{"compound": "Ni₅Pt₆As", "space_group": "#71", "method": "r²SCAN", "ρ × λ (worst axis) [×10⁻¹⁶ Ω m²]": 13.8, "transport spin polarization [%]": 53}
{"compound": "SrCaYBiO₆", "space_group": "#118", "method": "r²SCAN", "magnitude of the Ca quadrupole coupling constant [MHz]": 5.82, "maximum calcium nuclear quadrupole resonance (NQR) frequency [MHz]": 1.20, "Vzz(Y) [×10²¹ V/m²]": -1.31, "quadrupole asymmetry parameter for yttrium": 0.00, "Vzz(Bi) [×10²¹ V/m²]": 0.37, "quadrupole asymmetry parameter for bismuth": 0.00}
{"compound": "RbLuP2O7", "space_group": "P21/c", "method": "r²SCAN", "magnitude of the Lu quadrupole coupling constant [MHz]": 656, "maximum lutetium nuclear quadrupole resonance (NQR) frequency [MHz]": 136}
{"compound": "IrGe₂", "space_group": "#12", "method": "r²SCAN", "plasma frequency ωp [eV]": 3.94, "vF,rms [×10⁵ m/s]": 5.44, "λ × ρ0 [×10⁻¹⁶ Ω m²]": 19.1, "lowest free-carrier plasma energy [eV]": 2.84, "maximum plasma energy ħω_p [eV]": 5.22, "resistivity–mean free path product along the best axis [×10⁻¹⁶ Ω m²]": 12.2}